compound  method  Si-Cl bond distance to the departing ligand in the reactant complex [Å]  total Wiberg-Mayer bond order to the dissociating ligand  relaxed force constant (1/compliance constant) of the scissile bond [N/m]  Σq_Bader over the atoms of the leaving ligand, reactant state [e]  electronic bond dissociation energy without fragment relaxation [kJ/mol]
gas-phase reaction Si(CF3)Cl3 → Si(CF3)Cl2 + Cl  PBE0-D3(BJ)  2.018  0.93  315  -0.73  457